DFT results

Within r2SCAN ΔSCF on r2SCAN+rVV10 geometries, a surface W atom (bonded to H and 10 W; level with the adsorbate-free surface's top heavy atom; one of 2 alike) beside the adsorbed product of the step NMe2* → MeN=CH2* + H* (earlier: NMe2 is adsorbed alone) on bare W(110) (coverage 0.88 per nm²) (remark: its lab check passed, but had no case like this; the product may have lower forms) is found to have a core-level W 4f7/2 binding energy (from the Fermi level, calibrated to one measured line) of 31.20 eV, a core-level W 4f7/2 binding-energy shift (relative to the substrate's own line) of -0.19 eV, an initial-state part of the W 4f7/2 shift (relative to the substrate's own line) of -0.07 eV and a final-state (screening) part of the W 4f7/2 shift (relative to the substrate's own line) of -0.12 eV.